| compound | space group | system | functional | remark | result |
|---|---|---|---|---|---|
| Ba<sub>2</sub>Sr<sub>2</sub>Zn(101) surface | I4/mmm, no. 139 | t<sub>film</sub> = 12.1 Å | SOGGA | - | density of states within about 0.2 eV of the Fermi level 1.526 states/eV per atom |
| Fe<sub>10</sub>Si(100) surface | C2/m, no. 12 | t<sub>film</sub> = 5.0 Å | HSE06 | - | density of states within about 0.2 eV of the Fermi level 0.306 states/eV per atom; spin polarisation near the Fermi level -6.67 %; largest spin moment on one atom 3.263 μB |
| Fe<sub>8</sub>Al<sub>2</sub>Si(100) surface | C2/m, no. 12 | t<sub>film</sub> = 15.0 Å | r2SCAN | - | density of states within about 0.2 eV of the Fermi level 0.674 states/eV per atom; spin polarisation near the Fermi level -39.09 %; largest spin moment on one atom 2.900 μB |
| ScRu<sub>2</sub>Ga<sub>2</sub>(100) surface | P4/mbm, no. 127 | t<sub>film</sub> = 3.5 Å | r2SCAN | - | density of states within about 0.2 eV of the Fermi level 0.551 states/eV per atom |
| Ti4AuC2As | P-6m2 | (11-20) surface, 7.7 Å film | rMS-RPBEl | - | density of states within about 0.2 eV of the Fermi level 0.580 states/eV per atom |
| FeRh<sub>2</sub>Pt(100) surface | I-4m2, no. 119 | t<sub>film</sub> = 5.7 Å | r2SCAN | - | density of states within about 0.2 eV of the Fermi level 0.933 states/eV per atom; spin polarisation near the Fermi level -29.39 %; largest spin moment on one atom 3.460 μB |
| ordered Sr<sub>1.5</sub>Ca<sub>0.5</sub>Zn | - | (110) film, roughly 8 Å in thickness, outermost Ca sites occupied by Y | r2SCAN | - | density of states within about 0.2 eV of the Fermi level 0.933 states/eV per atom |
| ScAgCuIn(110) surface | F-43m, no. 216 | t<sub>film</sub> = 13.8 Å | r²SCAN+D3(BJ) | - | density of states within about 0.2 eV of the Fermi level 0.491 states/eV per atom |
| CaLa2Ni2 | Cmmm | (110) surface, 12.1 Å film | HSE06 | - | density of states within about 0.2 eV of the Fermi level 0.806 states/eV per atom |
| LaPtGe3 | P2/m | (100) surface, 4.2 Å film | PBEsol | - | density of states within about 0.2 eV of the Fermi level 0.564 states/eV per atom |
| TiTaMn(100) surface | I4mm, no. 107 | t<sub>film</sub> = 10.6 Å | r2SCAN | - | density of states within about 0.2 eV of the Fermi level 0.679 states/eV per atom; spin polarisation near the Fermi level 8.10 %; largest spin moment on one atom 4.163 μB |
| NiCuAl<sub>2</sub>(110) surface | Fm-3m, no. 225 | t<sub>film</sub> = 6.2 Å | r2SCAN | doubtful | density of states within about 0.2 eV of the Fermi level 0.416 states/eV per atom |